Simulation summary

Pd₈TaHf₅ (P4/mmm); r²SCAN; E_f -0.69 eV atom⁻¹
cadmium silicon phosphide (110) (I-42d); r²SCAN; ionization potential (semilocal DFT) 5.56 eV; electron affinity (semilocal DFT) 3.96 eV
Ag₂₄TaO₃₂P₇ (310) (I23); r²SCAN (remark: perhaps lowered by a distortion); surface energy 0.58 J/m^2
KNaMgSnSe4 (P-42c); r²SCAN+rVV10; bulk elastic modulus 28 GPa
tetragonal TlInSe2 (I4/mcm); r²SCAN+rVV10; calculated minimum direct band gap 0.92 eV; vs observed: smallest direct gap = 1.36 eV (TlSe type, single crystal, forbidden direct transition, extrapolated to zero pressure, optical absorption)
Ac4Be3O9 (R3); r²SCAN; density 7.97 g/cm³; formation energy with respect to competing phases 35 meV/atom; cohesive energy per atom 6.52 eV atom⁻¹
Hf₂CaN₃ (P-3m1); r²SCAN, for its lowest face; specific surface energy 1.36 J/m^2; Φ 1.74 eV
Ga23Ge2As23 (P3m1); r²SCAN; bulk elastic modulus 71 GPa